ThSn2O4 (thorium tin oxide) (I4/mmm) by vdW-DF-cx => ΔE_f -2.45 eV/atom
KSrFe4As4 (potassium strontium iron arsenide) (P4/mmm) by DFT (r2SCAN) => ΔE_f -0.50 eV/atom